DFT results

HSE06 predicts that the (101̄1) surface plane of antarcticite (CaCl₂·6H₂O) (top layer H, then HO₂, from the bulk band edges) has an EA of 1.6 eV.
HSE06 gives the (213̄0) surface plane of lanthanum indate (LaInO₃) in P6₃cm, #185 (top layer half a layer of O, then 0.5 In (out of LaInO), half a layer of O, LaIn₀.₅O₂ (out of LaInO₃) and LaInO₃, from the bulk band edges) an EA of 2.7 eV.